First-principles data

Within r2SCAN, Ge2 H1 N3 [Cmc21] is found to have a formation energy of -0.21 eV per atom.